Calculated properties

| Crystal | Symmetry | System | Theory | Result |
|---|---|---|---|---|
| rhombohedral Lu1 Na1 Se2(11-20) surface | R-3m | 10.0 Å film | HSE06 | calculated band gap 2.6 eV |
| PdPt3Se8 | R-3 | - | MACE-MPA-0 (machine-learned potential) | bulk modulus 88 GPa |
| monoclinic ordered In0.5Ga0.5S(010) surface | P21/m | 5.5 Å film | PBEsol | surface energy 0.3 J/m2 |
| tetragonal In1 Te1 Zr1 | P4/nmm | Se replacing Te, 1 in 8 | r²SCAN | density of states within about 0.4 eV of the Fermi level 0.522 states/eV per atom |